crystal	functional	remark	transition-state Ru–Cl bond length for the bond being broken [Å]	r(Cl···Si) of the newly forming bond in the transition structure [Å]	ν‡ (magnitude of the imaginary frequency, fixed slab) [1/cm]	Bader charge on the adsorbate in the transition state (net) [e]	ZPE difference between transition state and initial state [eV]
RuCl2(CO)3(a) + SiI3(a) → RuCl(CO)3(a) + SiClI3(a) step at the ruthenium/silicon-terminated (110) plane of RuSi with the CsCl crystal structure	rev-vdW-DF2	further bonds break past the saddle	3.00	2.62	104	-0.89	0.01